First-principles data

With transition-state theory with Eckart tunneling on ωB97M-V//ωB97X-D3(BJ), we obtain for gas-phase protolytic ligand exchange between SnCl₄ and (CH₃)₃CNH₂ forming Sn((CH₃)₃CNH)Cl₃ and HCl (remark: this method missed its lab check on rates) a log10 of the per-collision reaction probability at 100 °C in the high-pressure limit of -10.8, a log10 of the per-collision reaction probability at 200 °C in the high-pressure limit of -9.7, a log10 of the per-collision reaction probability at 300 °C in the high-pressure limit of -9.0 and a log10 of the per-collision reaction probability at 400 °C in the high-pressure limit of -8.5.